Formula & Symmetry & Case & Theory & Remark & Result \\
\hline
titanium tin oxide TiSn7O16 & Immm, #71 & (010)-oriented surface, 4 O termination above TiSn7O8, from the bulk band edges & r2SCAN meta-GGA & - & electron affinity 5.61 eV \\
zinc-blende ZnTe & - & P hopping between interstitial positions, -1 charge state & r2SCAN meta-GGA & The final single points moved r2SCAN's barrier by -0.15 eV, so it depends on the k-points, or on which electronic state a run finds; this method missed its lab check & migration barrier (at least along [1 0 -1]) 0.49 eV \\